DFT results

r²SCAN gives a neutral N vacancy in ScTiN2 [I41/amd] a change of the net moment by a vacancy of 0.00 μB.
r²SCAN+rVV10 predicts that a neutral Cd vacancy in CdZn2Te3 [Cc] has a change of the net moment by a vacancy of 0.00 μB.
r²SCAN gives a neutral Te vacancy in Ga2GeTe [I-42d] a change of the net moment by a vacancy of 0.00 μB.
HSE06 predicts that the neutral point defect V_{O} in TiNb₃O₆ [R-3] has a change of the net moment by a vacancy of 0.00 μB.
r²SCAN gives the neutral point defect V_{S} in cobalt antimony sulfide (CoSbS) [P2₁3] a change of the net moment by a vacancy of 0.00 μB.
r²SCAN predicts that the neutral point defect V_{Na} in Na₂Au₃Ga₅ [Cmc2₁] has a change of the net moment by a vacancy of 0.00 μB.
r²SCAN predicts that the neutral point defect V_{Zn} in CaIr₄Zn₈ [I4/mmm] has a change of the net moment by a vacancy of 0.00 μB.
r²SCAN gives the neutral point defect V_{Ni} in ilmenite-type NiMnO₃ a change of the net moment by a vacancy of 0.00 μB.
r²SCAN gives a neutral N vacancy in BaHfN2 [P4/nmm] a change of the net moment by a vacancy of 0.00 μB.
r²SCAN predicts that the neutral point defect V_{Zn} in Ba₃Au₃Zn [C2/m] has a change of the net moment by a vacancy of 0.00 μB.
r²SCAN+rVV10 gives the neutral point defect V_{Se} in Cd₂ZnTe₂Se [Cmc2₁] a change of the net moment by a vacancy of 0.00 μB.
r²SCAN gives a neutral O vacancy in Sc2Ir2O7 [Fd-3m] a change of the net moment by a vacancy of 0.01 μB.
r²SCAN predicts that the neutral point defect V_{Mo} in monoclinic Gd₂MoO₆ has a change of the net moment by a vacancy of 2 μB.
r²SCAN gives the neutral point defect V_{N} in CdHfN₂ [P3m1] a change of the net moment by a vacancy of 0.00 μB.
r²SCAN predicts that the neutral point defect V_{O} in cubic barium zirconate has a change of the net moment by a vacancy of 0.00 μB.
r²SCAN predicts that the neutral point defect V_{Nb} in Ta₂NbPt₃ [Pmma] has a change of the net moment by a vacancy of 0.00 μB.
r²SCAN predicts that the neutral point defect V_{Ca} in Ca₄PtGa₃ [Pmm2] has a change of the net moment by a vacancy of 0.00 μB.
r²SCAN+rVV10 gives the neutral point defect V_{O} in Ba₅YO₆ [C2/m] a change of the net moment by a vacancy of 0.00 μB.
r²SCAN+rVV10 gives the neutral point defect V_{Cu} in Cu₂Ga₂Te₃S [C2] a change of the net moment by a vacancy of 0.00 μB.
r²SCAN+rVV10 gives the neutral point defect V_{Te} in CdZn₄Te₅ [P3m1] a change of the net moment by a vacancy of 0.00 μB.
r²SCAN gives the neutral point defect V_{N} in Zr₄CuN₂ [I4/mmm] a change of the net moment by a vacancy of 0.00 μB.
r²SCAN gives a neutral Ti vacancy in BaTi2O5 [C2] a change of the net moment by a vacancy of 0.00 μB.
r²SCAN gives a neutral Sn vacancy in CaSn2O4 [Imma] a change of the net moment by a vacancy of 0.00 μB.
r²SCAN gives the neutral point defect V_{Cu} in monoclinic copper germanium sulfide a change of the net moment by a vacancy of 0.00 μB.
r²SCAN gives the neutral point defect V_{O} in CaFe2O4-type strontium yttrium oxide a change of the net moment by a vacancy of 0.00 μB.
r²SCAN gives the neutral point defect V_{O} in BiIrO₄ [C2/c] a change of the net moment by a vacancy of 2.58 μB.
r²SCAN+rVV10 gives the neutral point defect V_{Cd} in HgCdTeS [Pmc2₁] a change of the net moment by a vacancy of 0.00 μB.
r²SCAN predicts that the neutral point defect V_{O} in strontium gallate (SrGa₂O₄) [P2₁/c] has a change of the net moment by a vacancy of 0.00 μB.
r²SCAN+rVV10 predicts that the neutral point defect V_{Zn} in Ca₂AgZn₃ [Cm] has a change of the net moment by a vacancy of 0.00 μB.
r²SCAN predicts that a neutral O vacancy in Ga2VO4 [Imma] has a change of the net moment by a vacancy of 0.00 μB.
r²SCAN+rVV10 gives a neutral Ge vacancy in LiGe2Te3 [C2/m] a change of the net moment by a vacancy of 0.00 μB.
r²SCAN+rVV10 predicts that the neutral point defect v_{Ag} in K₂AgVSe₄ [Fddd] has a change of the net moment by a vacancy of 0.00 μB.